Calculated properties

LAK on r²SCAN geometries run on InGaZnO4 (amorphous, quench rate = 3 K/ps), O atom (bonded to 1 In, 2 Ga and 1 Zn at 1.93 to 2.28 Å), defect-free, quenched sample 3 (remark: such values missed their lab check; a learned potential made the glass) finished: oxygen-17 quadrupolar coupling C_Q = 3.20 MHz
r2SCAN run on amorphous In-Ga-Zn oxide (In:Ga:Zn = 5:1:6), O atom (bonded to 4 In and 1 Zn at 2.05 to 2.63 Å), defect-free, quenched sample 3 (remark: such values missed their lab check; a learned potential made the glass) finished: oxygen-17 quadrupolar coupling C_Q = 1.16 MHz, asymmetry η_Q of the quadrupole coupling tensor = 0.77